Simulation summary

Crystal & Symmetry & Case & Theory & Remark & Substitution energy E$_{sub}$ [eV] \\
\hline
AlB2-type scandium diboride & P6/mmm, no. 191 & Sc-site Na, sublattice concentration 1/8 & GGA-PBEsol & - & 4.3 \\
trigonal MgLaNi$_{2}$P$_{2}$ & P-3m1, no. 164 & $\mathrm{Zn_{Mg}}$, 1 out of 4 & DFT-LDA & doubtful: it includes the strain energy of another functional's geometry & 0.7 \\
TiMoMn4 & F-43m & Nb substituting for Ti, 1 in 4 & OFR2 & - & 0.3 \\
RbGaSbH & P3m1 & Si substituting for Sb, 1 in 9 & GGA-PBEsol & doubtful & 1.6 \\
Sr2Pt3Sn & R-3m & Na substituting for Sr, 1 in 8 & vdW-DF2 & doubtful: it includes the strain energy of another functional's geometry & 0.8 \\
monoclinic Ba$_{2}$YB$_{2}$O$_{6}$Cl & P2$_{1}$/m, no. 11 & $\mathrm{Lu_{Y}}$, 1 out of 4 & r2SCAN meta-GGA & - & 0.2 \\
Ta2WVS8 & P3m1 & P substituting for S (site 6 of 8), 1 in 24 & SevenNet-0 (machine-learned potential) & doubtful: it includes the strain energy of another functional's geometry & 0.9 \\
orthorhombic lanthanum tantalate & - & $\mathrm{C_{O}}$ (site 3 of 4), 1 out of 16 & r2SCAN meta-GGA & doubtful: it includes the strain energy of another functional's geometry & 8.8 \\
tetragonal Mg$_{2}$ScSn & P4/mmm, no. 123 & $\mathrm{In_{Sn}}$, 1 out of 8 & PET-OMAD-S (machine-learned potential) & - & 0.5 \\
tetragonal TiCuAl & I4mm, no. 107 & $\mathrm{Zn_{Cu}}$, 1 out of 9 & MS-PBEl & doubtful: it includes the strain energy of another functional's geometry & 0.1 \\
hexagonal YGaO$_{3}$ & P6$_{3}$cm, no. 185 & $\mathrm{Te_{Ga}}$, 1 out of 6 & HSE06 hybrid DFT & doubtful: it includes the strain energy of another functional's geometry & 4.9 \\
tetragonal Ti$_{2}$NbSn & P4$_{2}$/mmc, no. 131 & $\mathrm{Zr_{Nb}}$, 1 out of 8 & PET-MAD-S 1.6 (machine-learned potential) & - & -0.1 \\
tetragonal Hf$_{2}$PdGe$_{2}$ & P4/mbm, no. 127 & $\mathrm{Al_{Ge}}$, 1 out of 12 & PET-OMat-S (machine-learned potential) & - & 0.0 \\
trigonal ScPdP & P31m, no. 157 & $\mathrm{Au_{Pd}}$, 1 out of 9 & PET-OMat-S (machine-learned potential) & - & 1.1 \\
A15 niobium-germanium & Pm-3n, no. 223 & $\mathrm{Co_{Ge}}$, 1 out of 8 & GGA-PBEsol & - & 1.2 \\
trigonal ZrVI$_{6}$ & P-31m, no. 162 & $\mathrm{Te_{I}}$, 1 out of 18 & r2SCAN meta-GGA & not the ground state; doubtful: it includes the strain energy of another functional's geometry & 1.4 \\
MgO (magnesia) & - & $\mathrm{Re_{Mg}}$, 1 out of 27 & DFT-LDA & doubtful: it includes the strain energy of another functional's geometry & 7.9 \\
trigonal RuNiCu$_{8}$Al$_{2}$ & P3m1, no. 156 & $\mathrm{Au_{Ni}}$, 1 out of 4 & r2SCAN meta-GGA & - & 0.5 \\
wolframite indium niobate & - & $\mathrm{Li_{In}}$, 1 out of 8 & DFT-LDA & doubtful: it includes the strain energy of another functional's geometry & 4.5 \\
cubic InSnBi & F-43m, no. 216 & $\mathrm{Tl_{In}}$, 1 out of 8 & SG4 & doubtful: it includes the strain energy of another functional's geometry & -0.1 \\
orthorhombic Co$_{2}$NiCuAl$_{4}$ & Pmm2, no. 25 & $\mathrm{Ru_{Co}}$ (site 1 of 2), 1 out of 8 & HSE06 hybrid DFT & - & -1.2 \\
rhombohedral Sc$_{8}$Bi$_{3}$AsTe$_{4}$ & R-3m, no. 166 & $\mathrm{Cl_{Te}}$ (site 1 of 2), 1 out of 8 & vdW-DF & doubtful: it includes the strain energy of another functional's geometry & -0.7 \\
IrO2 & P42/mnm & Li substituting for Ir, 1 in 8 & GGA-PBEsol & - & -1.5 \\
orthorhombic Y$_{5}$Ni$_{2}$Te & Fmmm, no. 69 & $\mathrm{Br_{Te}}$, 1 out of 4 & GGA-PBEsol & - & 0.8 \\